Simulation summary

With transition-state theory on rev-vdW-DF2//r2SCAN+rVV10, we obtain for the reaction [C6H5N]H* + Hf(NMe2)4 → [C6H5N]Hf(NMe2)3* + HNMe2 (Hf(NMe2)4 = tetrakis(dimethylamido)hafnium) at a full inhibitor layer of aniline (bound by aniline + OH* → C6H6N* + H2O; 4.6 per nm²), less one molecule per cell, on OH-terminated monoclinic HfO2(-111) (2.3 terminal and 2.3 bridging OH nm⁻²) (surface cell area 1.31 nm², p = 10 Pa) (remark: not checked against measurements; from a constrained structure, not a true saddle; the final products' energy is unknown; with estimated vibrations) a log10 of the site-normalized net reaction rate in s⁻¹ at 150 °C, with competing channels neglected of -52.5, a log10 of the site-normalized net reaction rate in s⁻¹ at 250 °C, with competing channels neglected of -44.1 and a log10 of the site-normalized net reaction rate in s⁻¹ at 350 °C, with competing channels neglected of -38.4.